Calculated properties

| formula | symmetry | system | theory | remark | result |
|---|---|---|---|---|---|
| HfWO5 (hafnium tungsten oxide) | Pm, No. 6 | +4.5% isotropic strain within the (100) plane | GGA-PBEsol | - | E_strained − E_unstrained 32.86 meV per atom; mean biaxial stress (tension positive) 8.052 GPa |
| InAl3As4 | Cm | +1% uniaxial strain along [001] | SevenNet-l3i5+D3(BJ) (machine-learned potential) | - | E_strained − E_unstrained 0.592 meV per atom; σ_uniaxial (tensile > 0) 0.781 GPa |
| GeSi3O8 | Immm, No. 71 | +0.75% isotropic strain within the (001) plane | GGA-PBEsol | - | E_strained − E_unstrained 2.224 meV per atom; mean biaxial stress (tension positive) 5.813 GPa |
| TiSiO4 | Cmmm, No. 65 | -1.5% isotropic strain within the (001) plane | rigid-ion Morse (force field) | - | E_strained − E_unstrained 6.181 meV per atom; mean biaxial stress (tension positive) -7.262 GPa |
| 3C-SiC | F-43m | +0.5% biaxial strain in the (001) plane | GFN1-xTB (tight binding) | - | E_strained − E_unstrained 0.614 meV per atom; mean biaxial stress (tension positive) 1.740 GPa |
| Fe6Co intermetallic | C2/m, No. 12 | uniaxial [001] strain of -1% | MEAM (force field) | - | E_strained − E_unstrained 1.137 meV per atom; σ_uniaxial (tensile > 0) -3.158 GPa |
| Ti3MoSi4 | Pmmm | -2.25% biaxial strain in the (010) plane, other dimensions held | PET-OMat-S (machine-learned potential) | - | E_strained − E_unstrained 19.90 meV per atom; mean biaxial stress (tension positive) -10.33 GPa |
| PbSiGe2 | R3m, No. 160 | uniaxial [1-100] strain of -2% | PET-OMat-S (machine-learned potential) | - | E_strained − E_unstrained 2.005 meV per atom; σ_uniaxial (tensile > 0) -1.186 GPa |
| HfZrO4 | P21 | +3.6% biaxial strain in the (010) plane | SevenNet-l3i5 (machine-learned potential) | - | E_strained − E_unstrained 25.97 meV per atom; mean biaxial stress (tension positive) 9.534 GPa |
| Ba4HfZrTi2O12 | I4/mmm, No. 139 | +0.5% isotropic strain within the (001) plane | PET-OMat-S (machine-learned potential) | - | E_strained − E_unstrained 0.705 meV per atom; mean biaxial stress (tension positive) 1.578 GPa |
| Ti2Ta2NbCo5 intermetallic | P4/mmm, No. 123 | +1.5% isotropic strain within the (110) plane | GGA-PBEsol | doubtful | E_strained − E_unstrained 2.606 meV per atom |
| Ga4SeS3 | - | sheet, +0.8% uniaxial strain in its plane, at right angles to a shortest lattice vector | r²SCAN+D3(BJ) | - | E_strained − E_unstrained 0.355 meV per atom; in-plane uniaxial stress (+ tensile, − compressive) 0.651 N/m |
| Ag2S | Cmcm | -1.5% biaxial strain in the (001) plane, other dimensions held | MACE-MPA-0 (machine-learned potential) | doubtful: it relaxed to a cell whose proportions differ from the given one's by over 8% | E_strained − E_unstrained 3.263 meV per atom; mean biaxial stress (tension positive) -1.584 GPa |
| InGa3Al2N6 (indium gallium aluminum nitride) | Cm, No. 8 | (010) biaxial strain, ε_∥ = +3%, ε_⊥ = 0 | GGA-PBEsol | - | E_strained − E_unstrained 26.54 meV per atom; mean biaxial stress (tension positive) 11.62 GPa |
| 2H-AlN | - | uniaxial [0001] strain of +2% | PET-MAD-S 1.6 (machine-learned potential) | - | E_strained − E_unstrained 4.232 meV per atom; σ_uniaxial (tensile > 0) 6.593 GPa |
| In2AlAs3 (indium aluminum arsenide) | P3m1, No. 156 | uniaxial [11-20] strain of -3.6% | MACE-MPA-0 (machine-learned potential) | - | E_strained − E_unstrained 7.494 meV per atom; σ_uniaxial (tensile > 0) -2.474 GPa |
| Cr7MoN8 | Cm | -0.75% biaxial strain in the (001) plane | MACE-MPA-0 (machine-learned potential) | doubtful: the cells may differ in a second way, such as a distortion that only some of them made, so their differences needn't come from the stated change | E_strained − E_unstrained 0.861 meV per atom; mean biaxial stress (tension positive) -1.982 GPa |
| InGaN2 (indium gallium nitride) | P3m1, No. 156 | +3% [11-20]/[1-100] shear strain | GGA-PBE | - | E_strained − E_unstrained 2.707 meV per atom; τ 2.079 GPa |
| LuMnHg2 intermetallic | P4/mmm, No. 123 | (100) biaxial strain, ε_∥ = +2%, ε_⊥ = 0 | MACE-MPA-0 (machine-learned potential) | - | E_strained − E_unstrained 7.090 meV per atom; mean biaxial stress (tension positive) 2.535 GPa |
| SnGeO4 | - | isolated sheet, uniaxially strained by -1.6% along a shortest lattice vector | PET-MAD-S 1.6 (machine-learned potential) | - | E_strained − E_unstrained 3.082 meV per atom; in-plane uniaxial stress (+ tensile, − compressive) -2.363 N/m |
| Sn3PtS8 (tin platinum sulfide) | R-3m, No. 166 | +0.8% isotropic strain within the (0001) plane | GGA-PBEsol | - | E_strained − E_unstrained 0.730 meV per atom; mean biaxial stress (tension positive) 0.706 GPa |
| Bi3SbSe6 | - | isolated sheet, ε_yy = +2%, other strain components zero, y in-plane and ⊥ shortest lattice vector | MACE-MPA-0+D3(BJ) (machine-learned potential) | - | E_strained − E_unstrained 1.879 meV per atom; in-plane uniaxial stress (+ tensile, − compressive) 1.015 N/m |
| InGaPAs | P3m1, No. 156 | +3% isotropic strain within the (0001) plane | SevenNet-l3i5 (machine-learned potential) | - | E_strained − E_unstrained 15.37 meV per atom; mean biaxial stress (tension positive) 3.111 GPa |
| HfTiGe2 | Pmma | -3.6% uniaxial strain along [001], other dimensions held | GGA-PBE | doubtful | E_strained − E_unstrained 9.501 meV per atom; σ_uniaxial (tensile > 0) -4.847 GPa |
| NaLi2Bi3S6 (sodium lithium bismuth sulfide) | C2/m, No. 12 | (010) biaxial strain, ε_∥ = +3%, ε_⊥ = 0 | MACE-MPA-0 (machine-learned potential) | - | E_strained − E_unstrained 10.69 meV per atom; mean biaxial stress (tension positive) 2.324 GPa |
| Ga2NAs | R3m | -0.75% uniaxial strain along [1-100] | MACE-MPA-0 (machine-learned potential) | - | E_strained − E_unstrained 0.226 meV per atom; σ_uniaxial (tensile > 0) -0.556 GPa |
| CdCl2 | R-3m | +1.5% uniaxial strain along [1-100] | LDA | - | E_strained − E_unstrained 0.813 meV per atom; σ_uniaxial (tensile > 0) 0.743 GPa |
| TiSnS4 (titanium tin sulfide) | P-3m1, No. 164 | +2.4% isotropic strain within the (0001) plane | PET-MAD-S 1.6+D3(BJ) (machine-learned potential) | - | E_strained − E_unstrained 12.43 meV per atom; mean biaxial stress (tension positive) 3.763 GPa |
| TiSiN2O | P21, No. 4 | +4.5% isotropic strain within the (001) plane | LDA | - | E_strained − E_unstrained 30.40 meV per atom; mean biaxial stress (tension positive) 8.191 GPa |
| Si2N2O | Cmc21, No. 36 | uniaxial [001] strain of +1% | PET-OMat-S (machine-learned potential) | - | E_strained − E_unstrained 1.236 meV per atom; σ_uniaxial (tensile > 0) 3.209 GPa |
| cubic CsPbCl3 | Pm-3m | +1.6% biaxial strain in the (111) plane | PET-OMat-S (machine-learned potential) | - | E_strained − E_unstrained 1.387 meV per atom; mean biaxial stress (tension positive) 0.370 GPa |
| Ni2GeSi | Pmc21, No. 26 | uniaxial [001] strain of +1% | GGA-PBE | doubtful | E_strained − E_unstrained 0.646 meV per atom |